DFT results

Task: estimate the PBEsol ΔSCF on r²SCAN geometries result for Au at the Ga position (Au<sub>Ga</sub>) in β-gallium oxide in C2/m, monoclinic (charge -2, on the Ga site with 6 O at 1.94 to 2.07 Å, atom: O with 2 Ga at 1.79 Å, 2.0 Å from the defect) (remark: such values missed their lab check).
Answer: O 1s core-level shift relative to the same site in the perfect crystal -1.73 eV and O 1s XPS chemical shift vs. the mean of all oxygen sites in the defect-free crystal -1.63 eV

Q: What does HSE06 ΔSCF give for an O atom (bonded to 1 H at 0.97 Å and 2 Si at 1.71 to 1.76 Å; bonded to the added H; 2.3 Å into the amorphous SiO2 from the interface) at interstitial H (charge +1; 3.3 Å into the amorphous SiO2 from the interface) in a stack of amorphous Al2O3 on amorphous SiO2 (remark: atoms' shifts narrowly missed their lab check; one small model of the interface)?
A: The defect-induced shift in the O 1s binding energy of the same atom is 4.45 eV.

Task: estimate the r²SCAN ΔSCF on r²SCAN+rVV10 geometries result for an O atom (bonded to C and Hf; accepting an H bond from N; one of 4 alike) of intact adsorbed Hf(OMe)4 on non-crystalline Si<sub>2</sub>N<sub>2</sub>O with 1.7 NH<sub>2</sub>, 3.4 OH and 3.4 NH terminations per nm² (at a coverage of 0.85/nm²) (remark: not checked against measurements; one small patch, and a learned potential made the glass; the surface is metastable, as it has a lower form).
Answer: O 1s binding energy shift relative to O bonded to C and Hf in gas-phase Hf(OMe)4 -0.64 eV, initial-state part of the O 1s shift (relative to O bonded to C and Hf in gaseous Hf(OMe)4) 0.31 eV and final-state (screening) part of the O 1s shift (relative to O bonded to C and Hf in gaseous Hf(OMe)4) -0.95 eV

Task: estimate the PBEsol ΔSCF on r²SCAN+rVV10 geometries result for an O atom (bonded to H and C, and to Ta of the surface) of intact adsorbed acetylacetone (enol) on bare Ta(110) slab (at a coverage of 0.81/nm²) (remark: not checked against measurements).
Answer: core-level O 1s binding-energy shift (relative to O bonded to H and C in gaseous Hacac, after adding the adsorbate-free surface's work function) -0.17 eV

Q: What does LAK ΔSCF on r²SCAN geometries give for an O atom (of a hydroxyl; neighbours Zn at 1.96 Å (which has 4 O), Zn at 2.00 Å (5 O), In at 2.20 Å (6 O); H at 0.993 Å; 0.99 Å from the defect) at two interstitial H from a split H2 (charge 0; as one H on metal and a hydroxyl; the metals nearest to either H are Zn at 1.6 Å, Zn at 2.4 Å, Zn at 2.4 Å, Zn at 2.5 Å and In at 2.6 Å) in amorphous indium-zinc oxide (1:2 In:Zn) (remark: a learned potential made the glass)?
A: The O 1s chemical shift in binding energy, referenced to the average of all O sites in the defect-free film is 1.68 eV.

Q: What does PBEsol ΔSCF on HSE06 geometries give for an O atom (bonded to 2 Al at 1.70 to 1.72 Å with an angle of 119°; 2.4 Å from the defect's centre; 5.2 Å into the amorphous Al2O3 from the interface at the Ga face (0001) of Al0.25Ga0.75N) at interstitial H (charge -1; 3.4 Å into the amorphous Al2O3 from the interface at the Ga face (0001) of Al0.25Ga0.75N) in a stack of Al<sub>0.25</sub>Ga<sub>0.75</sub>N(0001) with an overlayer of Al<sub>2</sub>O<sub>3</sub> (remark: atoms' shifts narrowly missed their lab check; one small model of the interface; the glass has partly ordered)?
A: The defect-induced shift in the O 1s binding energy of the same atom is -0.32 eV, the O 1s binding-energy shift excluding final-state screening, vs. the same atom with no defect is -0.33 eV and the contribution of final-state screening to the oxygen 1s XPS shift compared with the same atom without the defect is 0.01 eV.

Q: What does r²SCAN ΔSCF on HSE06 geometries give for an O atom (bonded to 1 Zn at 1.90 Å, 1 Mg at 1.96 Å and 1 In at 2.07 Å; bonded to the added Mg; 2.1 Å into the amorphous InGaZnO4 from the interface) at Mg on Ga's site with added H (charge 0; 3.3 Å into the amorphous InGaZnO4 from the interface) in a stack of model 2 of an amorphous SiO<sub>2</sub> film on amorphous InGaZnO<sub>4</sub> (remark: atoms' shifts narrowly missed their lab check; one small model of the interface)?
A: The defect-induced shift in the O 1s binding energy of the same atom is -0.60 eV.

Task: estimate the r²SCAN ΔSCF on r²SCAN+rVV10 geometries result for an O atom (bonded to H and C; donating an H bond to O) of intact adsorbed hexafluoroacetylacetone (enol) on fluorinated wurtzite ZnO(10-10), with 11.9 F per nm² (coverage 0.75 per nm²) (remark: not checked against measurements; the surface is metastable, as it has a lower form; at best metastable, as a reacted form is lower; a bond of the surface opens; less sure, as electrons probably drifted into a level that the hole pulls down).
Answer: ΔBE of O 1s with respect to O bonded to H and C in isolated gas-phase hexafluoroacetylacetone 0.45 eV and final-state (screening) part of the O 1s shift (relative to O bonded to H and C in gaseous Hhfac) -1.06 eV

Task: estimate the HSE06 ΔSCF result for an O atom (bonded to 2 Si at 1.71 to 1.76 Å and 1 Zr at 2.16 Å; 1.5 Å from the defect's centre; 0.7 Å into the amorphous SiO2 from the interface) at an O vacancy (charge +2; 0.3 Å into the amorphous Hf0.5Zr0.5O2 from the interface) in a stack of all-amorphous Hf<sub>0.5</sub>Zr<sub>0.5</sub>O<sub>2</sub>-on-SiO<sub>2</sub> stack (remark: atoms' shifts narrowly missed their lab check; one small model of the interface; includes a wider rearrangement of the stack; atoms move off their sites; includes this model's interface dipole).
Answer: core-level shift (CLS) of O 1s from its mean binding energy inside the pristine (defect-free) amorphous Hf<sub>0.5</sub>Zr<sub>0.5</sub>O<sub>2</sub> 3.73 eV

Q: What does HSE06 ΔSCF on r²SCAN geometries give for an O atom (neighbours Zn at 1.89 Å (which has 4 O), Zn at 2.02 Å (4 O), Ga at 2.02 Å (5 O), Zn at 2.03 Å (4 O); 3.12 Å from the defect) at an O vacancy with one H 3.6 Å away (charge -1; as H on metal; the missing O was bonded to 4 Zn; the metals nearest to the vacant site are Zn at 1.6 Å, In at 1.6 Å, Zn at 1.9 Å, Zn at 3.3 Å and Zn at 3.5 Å) in amorphous In-Ga-Zn oxide (In:Ga:Zn = 1:3:6) (remark: not checked against measurements; a learned potential made the glass; metals trap two of the electrons, and in HSE06 such forms are almost never as stable as charge +1; without the cell's charged background, about 0.2 eV higher per unit of positive charge)?
A: The O 1s chemical shift in binding energy, referenced to the average of all O sites in the defect-free film is -0.40 eV.

Q: What does HSE06 ΔSCF give for an O atom (bonded to 1 H at 1.00 Å, 1 Zn at 1.99 Å and 1 In at 2.08 Å; bonded to the added H; 2.1 Å into the amorphous InGaZn4O7 from the interface) at N on O's site with added H (charge +6; 4.0 Å into the amorphous InGaZn4O7 from the interface) in a stack of all-amorphous HfO<sub>2</sub>-on-InGaZn<sub>4</sub>O<sub>7</sub> stack (remark: atoms' shifts narrowly missed their lab check; one small model of the interface; includes a wider rearrangement of the stack; an unsure alignment; atoms move off their sites)?
A: The core-level shift (CLS) of O 1s from its mean binding energy inside the pristine (defect-free) amorphous InGaZn<sub>4</sub>O<sub>7</sub> is 1.45 eV.

Task: estimate the r²SCAN ΔSCF on r²SCAN+rVV10 geometries result for an O atom (bonded to H and C, and to Ti of the surface; donating an H bond to O) of intact adsorbed iPrOH on pristine (101) facet of anatase TiO<sub>2</sub> (at a coverage of 0.86/nm²) (remark: not checked against measurements).
Answer: O 1s BE shift vs. O bound to H and C in IPA vapor 0.16 eV, initial-state part of the O 1s shift (relative to O bonded to H and C in gaseous iPrOH) 2.02 eV and final-state (screening) part of the O 1s shift (relative to O bonded to H and C in gaseous iPrOH) -1.86 eV

Q: What does LAK ΔSCF on r²SCAN geometries give for an O atom (neighbours In at 2.05 Å (which has 5 O), In at 2.09 Å (5 O), In at 2.19 Å (6 O); 2.8 Å from the defect) at interstitial H (charge -1; as H on metal; nearest metals Ga at 1.6 Å, In at 2.3 Å, In at 2.9 Å, In at 3.5 Å and In at 3.6 Å) in amorphous indium-gallium oxide (2:1 In:Ga) (remark: not checked against measurements; a learned potential made the glass; usually not the lowest form at this charge; includes a lasting rearrangement of the glass; without the cell's charged background, about 0.2 eV higher per unit of positive charge)?
A: The O 1s chemical shift in binding energy, referenced to the average of all O sites in the defect-free film is -0.68 eV.

Q: What does LAK ΔSCF on r²SCAN geometries give for an O atom (neighbours Zn at 1.95 Å (which has 4 O), In at 2.06 Å (5 O), In at 2.11 Å (6 O), Zn at 2.25 Å (4 O); 2.61 Å from the defect) at an O vacancy with one H 2.1 Å away (charge -1; as H on metal; the missing O was bonded to 2 In and 2 Zn; the metals nearest to the vacant site are Zn at 1.7 Å, In at 2.0 Å, Zn at 2.3 Å, In at 2.6 Å and Zn at 2.6 Å) in amorphous indium-zinc oxide (1:3 In:Zn) (remark: not checked against measurements; a learned potential made the glass; it may ionize in a larger cell; metals trap two of the electrons, and in HSE06 such forms are almost never as stable as charge +1; without the cell's charged background, about 0.2 eV higher per unit of positive charge)?
A: The O 1s chemical shift in binding energy, referenced to the average of all O sites in the defect-free film is -0.06 eV.

Q: What does r²SCAN ΔSCF on r²SCAN+rVV10 geometries give for an O atom (in C4H11O3Si; bonded to C and Si, and to Hf of the surface; one of 2 alike) of the adsorbed product of the step O-Si(OEt)3* + H2O → O-Si(OH)(OEt)2* + EtOH (earlier: Si(OEt)4 binds at O-H and loses OEt as EtOH) on monoclinic HfO<sub>2</sub>(-111) hydroxylated to 2.3 bridged and 2.3 terminal OH groups/nm² (at a coverage of 0.76/nm²) (remark: not checked against measurements; the product may have lower forms)?
A: The binding-energy shift ΔE<sub>b</sub> of the O 1s photoelectron line from that of O bound to C and Si in gaseous tetraethyl orthosilicate (TEOS) is -0.31 eV, the initial-state part of the O 1s shift (relative to O bonded to C and Si in gaseous Si(OEt)4) is 1.12 eV and the final-state (screening) part of the O 1s shift (relative to O bonded to C and Si in gaseous Si(OEt)4) is -1.43 eV.

Q: What does LAK ΔSCF on r²SCAN geometries give for an O atom (of a hydroxyl; neighbours Zn at 1.99 Å (which has 4 O), Zn at 1.99 Å (4 O), Zn at 2.03 Å (4 O); H at 0.966 Å; 0.97 Å from the defect) at an O vacancy holding two H (charge +2; as one H on metal and a hydroxyl; the missing O was bonded to 2 Ga and 1 Zn; nearest metals Ga at 1.7 Å, Zn at 2.0 Å, Ga at 2.9 Å, Zn at 3.0 Å and Ga at 3.3 Å) in amorphous gallium-zinc oxide (1:5 Ga:Zn) (remark: a learned potential made the glass; without the cell's charged background, about 0.2 eV higher per unit of positive charge)?
A: The O 1s chemical shift in binding energy, referenced to the average of all O sites in the defect-free film is 2.16 eV.